With DFT-r2SCAN, we obtain for the (11-20) facet of MgCd2Zn2Te5 (R3m) (4.5 Å thick film) a surface energy of 0.2 J/m².
With DFT-PBEsol, we obtain for the (100) facet of TaNbN2 (Imm2) (8.7 Å thick film) a surface energy of 3.6 J/m².
Calculations on the (110) facet of CsRbPtCl6 (F-43m) (11.0 Å thick film) with PET-OMat-S (machine-learned potential) yield a surface energy of 0.1 J/m².
Calculations on the (110) surface of L10 NiZn (P4/mmm) (3.8 Å film) with DFT-PBE yield a surface energy of 1.5 J/m².
With MACE-MPA-0 (machine-learned potential), we obtain for the (110) facet of Heusler Co2MnSi (3.9 Å thick film) a surface energy of 1.8 J/m².
With DFT-PBE, we obtain for the (11-20) facet of Zr2PtNiSn2 (R3m) (4.4 Å thick film) a surface energy of 1.6 J/m².
With EAM (force field), we obtain for the (010) surface of W3Mo (Immm) (4.5 Å film) a surface energy of 2.4 J/m².
Calculations on the (11-20) facet of ScAuGe (P6_3mc) (4.4 Å thick film) with WC (remark: doubtful: it includes the strain energy of another functional's geometry) yield a surface energy of 1.5 J/m².
Calculations on the (100) facet of ZrGeO4 (I-4m2) (3.9 Å thick film) with DFT-PBE yield a surface energy of 0.7 J/m².
With optB88-vdW, we obtain for the (110) facet of Sc3Al2N5 (I4/mmm) (8.7 Å thick film) (remark: doubtful: it includes the strain energy of another functional's geometry) a surface energy of 1.3 J/m².
With DFT-PBEsol, we obtain for the (101) surface of Pt2Si (I4/mmm) (13.1 Å film) a surface energy of 1.5 J/m².
With DFT (LDA), we obtain for the (110) facet of galena (PbS) (Fm-3m) (4.2 Å thick film) a surface energy of 0.3 J/m².
Calculations on the (11-20) facet of ZnSiPAs (R3m) (9.7 Å thick film) with SevenNet-l3i5 (machine-learned potential) yield a surface energy of 0.3 J/m².
With WC, we obtain for the (110) surface of Ti2GaAl (Pmmm) (9.3 Å film) (remark: doubtful: it includes the strain energy of another functional's geometry) a surface energy of 1.8 J/m².
Calculations on the (100) facet of Li3AlGa2O6 (C2/m) (4.2 Å thick film) with DFT-PBEsol yield a surface energy of 2.3 J/m².
Calculations on the (001) facet of Ni2AuSn (Cmcm) (4.3 Å thick film) with DFT-PBEsol yield a surface energy of 1.2 J/m².